γ-InSe [#160], point defect Ta_i / r2SCAN+rVV10 with HSE06 band edges (remark: a lower state may be missing; spin-orbit coupling matters here, and is left out; less sure for a partly filled d or f shell; a charge may not be stable; an unsure finite-size correction) / ε(+3/+2) − E_v: 0.25 eV / E_c − ε(+3/+2): 0.91 eV
YAG (Y3Al5O12) [Ia-3d], interstitial As / G0W0 from r2SCAN + r2SCAN relaxation energies (remark: a lower state may be missing; an unsure finite-size correction; the host's gap may be too narrow; not converged with the cell's size; not checked against measurements) / ε(+5/+3) − E_v: 1.84 eV / ε(+3/+1) − E_v: 4.11 eV